Simulation summary

Formula, Space group, System, Functional, DOS near E_F (about ±0.4 eV) [states/eV per atom]
tetragonal Rh3Al, P4/mbm, "silver-for-rhodium substitution (Ag_Rh) (12-fold site), 1 out of 24", GGA-PBEsol, 0.836
Y2TaPt4Ge3, C222, -, GGA-PBEsol, 0.573